First-principles data

We ran transition-state theory on rev-vdW-DF2//r2SCAN+rVV10 on H2 adsorbed on amorphous WO3 with 4.1 OH per nm² (a model of tungsten's native oxide), carrying the product of O-H* + Mo(cht)(CO)3 → O-Mo(CO)3(cht·H)* (1.46 nm² cell, gas at 10 Pa) (remark: not checked against measurements; one patch of a glass that a learned potential made; the precursor's own reaction is doubtful) and found that its log10 of the equilibrium site occupancy (fraction of sites) by the intact molecule at 250 °C, neglecting reactions is -7.1.

When bis(acetylacetonato)dioxomolybdenum adsorbed on a full inhibitor layer of bis(dimethylamino)dimethylsilane (bound by SiMe2(NMe2)2 → SiC4H12N* + C2H6N*; 1.3 per nm²), less one molecule per cell, on clean W(110) (1.48 nm² of surface per supercell) is calculated with rev-vdW-DF2//r2SCAN+rVV10 (remark: not checked against measurements), the molecular adsorption energy, E(surface + molecule) − E(surface) − E(molecule) is -5.27 eV.

We ran rev-vdW-DF2//r2SCAN+rVV10 on bis(cyclopentadienyl)dimethylhafnium adsorbed on a full inhibitor layer of (dimethylamino)trimethylsilane (bound by SiMe3(NMe2) → SiC5H14N* + ½ H2; 1.9 per nm²), less one molecule per cell, on clean Ru(0001) (1.57 nm² of surface per supercell) (remark: not checked against measurements; the inhibitors move aside, over an unknown barrier) and found that its molecular adsorption energy, E(surface + molecule) − E(surface) − E(molecule) is -1.14 eV.

We ran ωB97M-V//r2SCAN+rVV10 on the reaction O-H* + SiH2I2 → O-SiH2I* + HI at a full inhibitor layer of (dimethylamino)trimethylsilane (bound by SiMe3(NMe2) + H* → SiC3H9* + C2H7N; 2.8 per nm²) on a-SiO2 with a surface OH coverage of 4.1 per nm² (1.45 nm² of surface per supercell) (remark: not checked against measurements; one patch of a glass that a learned potential made; the slab has a lower form) and found that its saddle-point energy relative to the isolated reactants is 0.95 eV, its activation barrier from the adsorbed state is 1.46 eV, its ΔE‡ shift of the TS level by the inhibitor (inhibited − uninhibited, best site on each) is 0.72 eV, its ΔEr for forming the adsorbed products from the non-interacting reactants is -0.55 eV and its reaction energy from the separated reactants to the separated products is -0.29 eV.

We ran r2SCAN+rVV10 on the reaction CoCp(CO)2 → Co(C5H5)(CO)* + CO* (CoCp(CO)2 = dicarbonyl(cyclopentadienyl)cobalt) at a full inhibitor layer of acetic acid (bound by AcOH → C2H3O2* + ½ H2; 6.7 per nm²), less one molecule per cell, on clean Cu(111) (1.48 nm² of surface per supercell) (remark: the inhibitors move aside, over an unknown barrier) and found that its TS bond length of the reacting Co–C pair is 2.71 Å, its TS bond length of the reacting Co–Cu pair is 3.89 Å and its TS bond length of the reacting C–Cu pair is 2.88 Å.

When (tert-butylimido)tris(dimethylamido)tantalum adsorbed on a full inhibitor layer of butanethiol (bound by BuSH → C4H9S* + ½ H2; 5.9 per nm²) on clean Mo(110) (1.54 nm² of surface per supercell) is calculated with r2SCAN+rVV10, the minimum molecule–inhibitor H–H distance is 2.16 Å, the z(Ta, precursor) − z(top heavy atom, undisturbed layer) is 4.3 Å and the adsorbate net charge from Bader analysis is 0.01 e.

When the reaction Ru(C5H5)* + H2 → RuH* + CpH on AlN(0001), with NH2 on three in four of the top Al atoms and NH3 on the rest, carrying the product of N-H* + RuCp2 → N-Ru(C5H5)* + CpH (1.00 nm² cell, gas at 10 Pa) is calculated with transition-state theory on optB88-vdW//r2SCAN+rVV10 (remark: not checked against measurements; a structure isn't fully relaxed; an approximate top, which may be no true saddle; the polar slab has an unscreened field; the reference surface relaxed to a lower form; the saddle covers only part of the step), the Arrhenius activation energy Ea with the adsorbed state as initial state, T = 250 °C is 1.67 eV, the log k (base 10, k in s⁻¹) for the surface reaction from the adsorbed state at 250 °C is -5.4, the lg(k_rev/s⁻¹), T = 250 °C is 8.8 and the log10(r_fwd / s⁻¹) per site at 250 °C, reverse reaction neglected is -12.7.

We ran optB88-vdW//r2SCAN+rVV10 on the reaction MoO2Cl2 → MoO2Cl* + Cl* at a full inhibitor layer of butanethiol (bound by BuSH + F* → C4H9S* + HF; 4.2 per nm²) on amorphous HfO2 slab terminated by 6.7 F per nm² (1.19 nm² of surface per supercell) (remark: not checked against measurements; one patch of a glass that a learned potential made; other bonds change too; the slab has a lower form) and found that its ΔEr for forming the adsorbed products from the non-interacting reactants is -0.16 eV.

We ran transition-state theory on rev-vdW-DF2//r2SCAN+rVV10 on the reaction Mo(CO)6 → Mo(CO)5* + CO* at a full inhibitor layer of 1,2,4-triazole (bound by triazole → C2H2N3* + ½ H2; 5.6 per nm²), less one molecule per cell, on bare TiN(100) (1.78 nm² cell, gas at 10 Pa) (remark: not checked against measurements; from a constrained structure, not a true saddle; its electronic state is in doubt; the final products' energy is unknown; with estimated vibrations) and found that its log10 of the site-normalised net rate (s⁻¹) at 150 °C, parallel reactions not considered is -47.1, its log10 of the site-normalised net rate (s⁻¹) at 250 °C, parallel reactions not considered is -38.5 and its log10 of the site-normalised net rate (s⁻¹) at 350 °C, parallel reactions not considered is -32.6.

When the reaction Mo(NMe2)3* + H2 → MoH(NMe2)2* + HNMe2 on β-Si3N4(0001) with 6.0 OH and 6.0 NH per nm², carrying the product of O-H* + Mo(NMe2)4 → O-Mo(NMe2)3* + HNMe2 (1.50 nm² of surface per supercell) is calculated with ωB97M-V//r2SCAN+rVV10 (remark: not checked against measurements; the precursor's own reaction is doubtful; the slab has a lower form), the saddle-point energy relative to the isolated reactants is 1.12 eV, the ΔEr for forming the adsorbed products from the non-interacting reactants is 0.07 eV, the reaction energy from the separated reactants to the separated products is 0.73 eV and the byproduct desorption energy, E_des is 0.66 eV.

We ran rev-vdW-DF2//r2SCAN+rVV10 on the reaction Ru(chd)(CO)2* + H2 → RuH(chd)(CO)2* + H* (with that H on an atom that held the fragment) on amorphous MoO3 with 4.1 OH per nm² (a model of molybdenum's native oxide), carrying the product of Ru(chd)(CO)3 → Ru(chd)(CO)2* + CO (1.46 nm² cell) (remark: not checked against measurements; one patch of a glass that a learned potential made; the precursor's own reaction is doubtful) and found that its ΔEr for forming the adsorbed products from the non-interacting reactants is -0.38 eV.

We ran transition-state theory on rev-vdW-DF2//r2SCAN+rVV10 on the reaction Mo(CO)6 → MoC4O4* + CO* + CO* on W-terminated WC(0001), bare (cell footprint 0.88 nm², gas pressure set to 10 Pa) (remark: this method missed its lab check on sticking probabilities; a higher saddle may lie on the way; an upper limit; no saddle was found; other bonds change too) and found that its log10 of the site-normalised net rate (s⁻¹) at 150 °C, parallel reactions not considered is 4.2, its log10 of the site-normalised net rate (s⁻¹) at 250 °C, parallel reactions not considered is 4.2, its log10 of the site-normalised net rate (s⁻¹) at 350 °C, parallel reactions not considered is 4.1 and its log10 of the site-normalised net rate (s⁻¹) at 450 °C, parallel reactions not considered is 4.1.

When the reaction O-H* + Hf(MeCp)2Me(OMe) → O-Hf(MeCp)2Me* + MeOH (Hf(MeCp)2Me(OMe) = methoxo(methyl)bis(methylcyclopentadienyl)hafnium) on (2×1)-reconstructed Si(100) with each dimer capped by one OH and one H (OH groups all on the same side of the row) (1.18 nm² of surface per supercell) is calculated with r2SCAN+rVV10 (remark: not checked against measurements), the ΔEr for forming the adsorbed products from the non-interacting reactants is -1.21 eV, the reaction energy from the separated reactants to the separated products is -0.49 eV and the byproduct desorption energy, E_des is 0.72 eV.

We ran r2SCAN+rVV10 on the reaction MoCl5 → MoCl4* + Cl* on amorphous Al2O3 slab terminated by 7.2 F per nm² (1.11 nm² of surface per supercell) (remark: one patch of a glass that a learned potential made; the saddle may be that of another motion; the slab has a lower form) and found that its Mo–F separation at the saddle point for the bond that forms is 2.11 Å, its Cl–Al separation at the saddle point for the bond that forms is 2.31 Å, its dTS(Mo–Cl) of the bond cleaved in the reaction is 3.90 Å and its lower bound for the imaginary normal-mode frequency of the first-order saddle point is 24 cm-1.

When MoO2Cl2 adsorbed on a full inhibitor layer of (dimethylamino)trimethylsilane (bound by SiMe3(NMe2) + H* → SiC3H9* + C2H7N; 2.3 per nm²), less one molecule per cell, on hydroxylated rutile SnO2(110), with 4.7 terminal OH and 4.7 bridging OH per nm² (1.29 nm² cell, gas at 10 Pa) is calculated with transition-state theory on r2SCAN+rVV10 (remark: not checked against measurements; sensitive to the slab's thickness; with estimated vibrations), the log10 of the equilibrium site occupancy (fraction of sites) by the intact molecule at 400 °C, neglecting reactions is -6.0.

We ran RPBE//r2SCAN+rVV10 on trichloro(cyclopentadienyl)hafnium adsorbed on bare c-TaN(100) (distorted) (1.54 nm² of surface per supercell) (remark: not checked against measurements; a structure isn't fully relaxed; its electronic state is in doubt; the ideal slab's distortion is peculiar to this cell) and found that its molecular adsorption energy, E(surface + molecule) − E(surface) − E(molecule) is -1.17 eV.

We ran r2SCAN+rVV10 on MoF6 adsorbed on Si0.5Ge0.5(100) with OH on each dimer's Si and H on its Ge, on alternate sides of the row (1.22 nm² of surface per supercell) (remark: an electron probably moves on adsorption; one random arrangement of the alloy) and found that its change in surface dipole moment per simulation cell upon adsorption (positive when its positive end faces outward) is -1.08 e Å, its ZPE correction to the adsorption energy is 0.00 eV and its entropy of adsorption in the harmonic approximation at 250 °C and 1 bar is -148 J/(mol K).

We ran r2SCAN+rVV10 on the reaction Ru(tmm)(CO)3 → Ru(tmm)(CO)2* + CO* (Ru(tmm)(CO)3 = tricarbonyl(trimethylenemethane)ruthenium) at a full inhibitor layer of butanethiol (bound by BuSH → C4H9S* + H*; 2.5 per nm²) on clean TiC(100) surface (1.21 nm² of surface per supercell) (remark: an unconfirmed saddle) and found that its transition-state Bader charge of the reacting Ti atom is 1.75 e, its transition-state Bader charge of the reacting Ru atom is 0.68 e and its transition-state Bader charge of the reacting C atom is 0.51 e.

We ran r2SCAN+rVV10 on the reaction MoCl5 → MoCl4* + Cl* at a full inhibitor layer of aniline (bound by aniline → aniline*; 1.3 per nm²) on bare Ir(111) (1.59 nm² cell) and found that its TS bond length of the reacting Mo–Cl pair is 3.53 Å, its TS bond length of the reacting Mo–Ir pair is 2.34 Å and its TS bond length of the reacting Cl–Ir pair is 2.37 Å.

When H2 adsorbed on a full inhibitor layer of ethanol (bound by EtOH → C2H5O* + H*; 5.1 per nm²) on clean (001) surface of C54-type TiSi2 (1.57 nm² of surface per supercell) is calculated with r2SCAN+rVV10 (remark: the reference surface relaxed to a lower form; the slab has a lower form), the change in surface dipole moment per simulation cell upon adsorption (positive when its positive end faces outward) is 0.00 e Å, the change in work function upon adsorption is 0.00 eV, the ZPE correction to the adsorption energy is 0.02 eV and the entropy of adsorption in the harmonic approximation at 250 °C and 1 bar is -39 J/(mol K).

We ran transition-state theory on HSE06-D3(BJ)//r2SCAN+rVV10 on the reaction O-H* + Hf(OtBu)4 → O-Hf(OtBu)3* + tBuOH (Hf(OtBu)4 = tetrakis(tert-butoxo)hafnium) on 4H-SiC(0001), with one OH on each top Si atom (1.80 nm² cell, gas at 10 Pa) (remark: r2SCAN+rVV10 missed its lab check on sticking probabilities; on the hexagonally stacked one of this polytype's two terraces) and found that its log10 of the site-normalised net rate (s⁻¹) at 150 °C, parallel reactions not considered is -4.0, its log10 of the site-normalised net rate (s⁻¹) at 250 °C, parallel reactions not considered is -4.6, its log10 of the site-normalised net rate (s⁻¹) at 350 °C, parallel reactions not considered is -5.0 and its log10 of the site-normalised net rate (s⁻¹) at 450 °C, parallel reactions not considered is -5.3.

We ran transition-state theory on r2SCAN+rVV10 on the reaction Zr(NMe2)4 → Zr(NMe2)4* (between the inhibitors; Zr(NMe2)4 = tetrakis(dimethylamido)zirconium) at a full inhibitor layer of butanethiol (bound by BuSH + OH* → C4H9S* + H2O; 3.0 per nm²), less one molecule per cell, on hydroxylated monoclinic ZrO2 (-111) surface with a bridging OH density of 4.5 nm⁻² (cell footprint 1.33 nm², gas pressure set to 10 Pa) (remark: not checked against measurements; a lower path may exist; from a constrained structure, not a true saddle; the top may be a constrained point on the way into the layer; with estimated vibrations) and found that its log10(ν / s⁻¹) of the reaction out of the adsorbed state at 250 °C is 13.5 and its log k (base 10, k in s⁻¹) for the surface reaction from the adsorbed state at 250 °C is 5.9.

We ran transition-state theory on rev-vdW-DF2//r2SCAN+rVV10 on Si2H6 adsorbed on clean germanium (100) surface with p(2×2) ordering of buckled dimers (1.28 nm² of surface per supercell) (remark: this method missed its lab check on desorption) and found that its Arrhenius activation energy of molecular desorption at 250 °C is 0.38 eV, its log10 of the molecular desorption rate constant in s⁻¹ at 150 °C is 11.0, its log10 of the molecular desorption rate constant in s⁻¹ at 250 °C is 11.9, its log10 of the molecular desorption rate constant in s⁻¹ at 350 °C is 12.5 and its log10 of the molecular desorption rate constant in s⁻¹ at 450 °C is 12.9.